Computed values

- rhombohedral Bi (R-3m): PBE+D3(BJ) (remark: doubtful) electronic density of states near the Fermi level (within about 0.2 eV) 0.068 states/eV per atom
- Mg2Co3O5 (Imm2): PBEsol net spin moment 0.9 μB/atom
- Ag2Ni3 (R-3m): EAM (force field) bulk modulus 118 GPa
- CsTlCl3 (Fm-3m), +1% uniaxial strain along [110]: rSCAN V/N 35 Å³ per atom
- Pb6S5Se (P2/m): PBEsol enthalpy of formation -0.5 eV/atom
- rocksalt lanthanum monoantimonide, (001) biaxial strain, ε = +1%: PBE crystallographic density Dx 6.066 g/cc, mean nearest-neighbor separation 3.265 Å, minimum first-shell distance around Sb 3.265 Å, first-shell Sb bond distance (max.) 3.306 Å, strain along the (001) plane normal -0.242 %
- stannite-type Cu2HgSiTe4, (001) biaxial strain, ε = -3.6%: r²SCAN minimum optical phonon frequency ω_min at the Γ point (imaginary modes negative) 36.36 1/cm
- InSn (P6_3/mmc): PBEsol (remark: doubtful) mean Fermi velocity ⟨vF⟩ 10.81 10⁵ m/s
- In2Ga2AlN5 (R3m): PET-OMat-S (machine-learned potential) V/N 13 Å³ per atom
- LiZrNbAg (Pmm2): WC electronic density of states near the Fermi level (within about 0.2 eV) 0.950 states/eV per atom
- tungsten(IV) sulfide (WS2), 2D form, uniaxial strain εxx = +1%, x ∥ shortest lattice vector: optB88-vdW energy relative to the unstrained structure 1.143 meV per atom, in-plane uniaxial stress (+ tensile, − compressive) 1.324 N/m
- Pb5CdTe6 (C2/m), -2% uniaxial strain along [100]: GFN1-xTB (tight binding) V/N 30 Å³ per atom